First-principles data

rev-vdW-DF2 predicts that CH/Rh(211) has a shortest bond from adsorbate C to surface Rh of 2.09 Å and a C-H bond length within the adsorbate of 1.11 Å.